Calculated properties

Formula	Symmetry	System	Theory	Remark	Result
Pt₁₄VZn	P4/mmm, No. 123	neutral Pt monovacancy (v_Pt) (site 1 of 5), 32-atom supercell	DFT (PBEsol)	-	average DOS within approximately ±0.4 eV of the Fermi level 1.054 states/eV per atom
AgF₆K	R3̄m, No. 166	-	DFT (PBEsol)	-	hole effective mass mh* harmonically averaged over directions 4.095 m_e; isotropic shear modulus μ (Hill approximation) 6.73 GPa; polycrystalline Young's modulus (Hill) 17.90 GPa; elastic constant C11 27.41 GPa; elastic constant C12 13.87 GPa
Ag₄Zn₅ (100)	I4/mmm, No. 139	film thickness 16.5 Å	DFT (LDA)	-	average DOS within approximately ±0.2 eV of the Fermi level 0.293 states/eV per atom
Ir₂MgY₃	P4/mmm, No. 123	-	hybrid DFT (HSE06)	doubtful: it includes the strain energy of another functional's geometry	formation enthalpy -0.68 eV per atom